Calculated properties

At the r2SCAN meta-GGA level, ordered Sn₀.₆Si₀.₄ (Cm, monoclinic) shows a N(E) within ~0.4 eV of E_F of 0.123 states/eV per atom. According to r2SCAN meta-GGA, neutral interstitial oxygen in Ag₄SrGe₂ (P2/m, monoclinic) (supercell of 28 atoms) has a N(E) within ~0.4 eV of E_F of 0.320 states/eV per atom. According to DFT (PBEsol), a neutral missing palladium atom (site 3 of 5) in Sn₃Pd₁₂W (P4/mmm, tetragonal) (supercell of 32 atoms) has a N(E) within ~0.4 eV of E_F of 0.518 states/eV per atom. At the HSE06 hybrid DFT level, a neutral missing selenium atom (site 1 of 3) in W₂NbS₃Se₃ (P3m1, trigonal) (supercell of 36 atoms) shows a N(E) within ~0.4 eV of E_F of 0.106 states/eV per atom. At the DFT (PBEsol) level, a lead dopant on an yttrium site in ScYCS (R3m, rhombohedral) (substituted fraction x = 1/13) shows a N(E) within ~0.4 eV of E_F of 0.140 states/eV per atom. According to HSE06 hybrid DFT, a zirconium dopant on a vanadium site in Ir₃V (Pm-3m, cubic) (x_Zr = 12.5%) has a N(E) within ~0.4 eV of E_F of 0.337 states/eV per atom. At the DFT (PBEsol) level, a freestanding sheet of Sn₂NbHfS₈ shows a N(E) within ~0.4 eV of E_F of 0.257 states/eV per atom. At the HISS level, Ru substituting for Rh in Rh (Fm-3m) (1 in 27) shows a N(E) within ~0.4 eV of E_F of 0.806 states/eV per atom. According to DFT (PBEsol), a calcium dopant on an yttrium site in NiIrY₂ (Fm-3m, cubic) (substituted fraction x = 1/16) has a N(E) within ~0.4 eV of E_F of 0.514 states/eV per atom. At the vdW-DF3-opt2 level, TaReSi (P31m) shows a N(E) within ~0.4 eV of E_F of 0.553 states/eV per atom. At the DFT (PBEsol) level, a neutral missing zinc atom (next to 1 Pt and 2 Zn) in Zn₄Pt₂La₃ (C2/m, monoclinic) (supercell of 27 atoms) shows a N(E) within ~0.4 eV of E_F of 0.711 states/eV per atom. At the r2SCAN meta-GGA level, a lithium dopant on a nickel site (site 3 of 3) in Ni₆Fe (I4/mmm, tetragonal) (x_Li = 16.7%) shows a N(E) within ~0.4 eV of E_F of 0.881 states/eV per atom, a spin polarisation in the vicinity of the Fermi level of -67.33 %, a total spin moment per cell of 5.907 μB and a largest local spin magnetic moment μ_spin of 2.875 μB. At the r2SCAN meta-GGA level, PbInPt₂Ba₂Ge₄ (P4mm, tetragonal) shows a N(E) within ~0.4 eV of E_F of 0.349 states/eV per atom. According to r2SCAN meta-GGA, CuCeLaO₄ (Cmcm, orthorhombic) (remark: doubtful) has a N(E) within ~0.4 eV of E_F of 0.381 states/eV per atom. According to HSE06 hybrid DFT, Co₆Sc₂B (Fm-3m, cubic) has a N(E) within ~0.4 eV of E_F of 0.463 states/eV per atom. At the HSE06 hybrid DFT level, a potassium dopant on a barium site in GaPt₆Ba₂Ge (R-3m, rhombohedral) (substituted fraction x = 1/6) shows a N(E) within ~0.4 eV of E_F of 0.295 states/eV per atom. At the HSE06 hybrid DFT level, a neutral missing tantalum atom (14-fold site) in WTa₈ (I4/mmm, tetragonal) (supercell of 27 atoms) shows a N(E) within ~0.4 eV of E_F of 0.975 states/eV per atom. According to r²SCAN+D3(BJ), HfSeTe (Pm, monoclinic) has a N(E) within ~0.4 eV of E_F of 0.114 states/eV per atom. According to DFT (PBEsol), a nickel dopant on a cobalt site in CoLa₄Mg (F-43m, cubic) (substituted fraction x = 1/4) has a N(E) within ~0.4 eV of E_F of 1.150 states/eV per atom. According to GFN1-xTB (tight binding), MoW₂ZrS₈ (Cm, monoclinic) (remark: doubtful: it relaxed to a cell whose proportions differ from the given one's by over 8%) has a N(E) within ~0.4 eV of E_F of 0.350 states/eV per atom. According to r2SCAN meta-GGA, a tin dopant on a hafnium site (site 3 of 5) in InHf₄N (P2/m, monoclinic) (x_Sn = 6.25%) (remark: doubtful: the average over energy may be far from the value at the Fermi level itself, and can even change the other way) has a N(E) within ~0.4 eV of E_F of 0.535 states/eV per atom. At the r2SCAN meta-GGA level, a neutral missing titanium atom (8-fold site) in Ta₅Ti₅Si₆ (Amm2, orthorhombic) (supercell of 32 atoms) shows a N(E) within ~0.4 eV of E_F of 0.665 states/eV per atom. At the DFT (PBEsol) level, a neutral missing tungsten atom (next to 2 Ti and 6 W) in W₅Ti₃ (C2/m, monoclinic) (supercell of 24 atoms) shows a N(E) within ~0.4 eV of E_F of 1.040 states/eV per atom. According to DFT (PBEsol), a neutral missing platinum atom in ZnPtBa (P6₃/mmc, hexagonal) (supercell of 24 atoms) has a N(E) within ~0.4 eV of E_F of 0.463 states/eV per atom.